Simulation summary

With r2SCAN+rVV10, we obtain for a-Si<sub>0.49</sub>Al<sub>0.26</sub>Ba<sub>0.25</sub>O<sub>1.62</sub> (remark: a learned potential made the glass; this method failed its lab check; its conductivities tend to be low) an Allen-Feldman thermal conductivity at 600 K of 0.788 W m-1 K-1.